| Formula | Method | Log10 of the forward rate constant in s⁻¹ (200 °C, per site at unit coverages) | Log10 of the forward rate constant in s⁻¹ (300 °C, per site at unit coverages) | Log10 of the forward rate constant in s⁻¹ (400 °C, per site at unit coverages) | Log10 of the backward rate constant in s⁻¹ (300 °C, per site at unit coverages) |
|---|---|---|---|---|---|
| the reaction cyclo[CH(O)CH2CH2CHCHCH2CH2CH]* + O* → cyclo[CCH(O)CH2CH2CHCHCH2CH2]* + OH* on Rh(100) | harmonic transition-state theory on RPBE//rev-vdW-DF2 | 5.0 | 6.4 | 7.4 | 0.4 |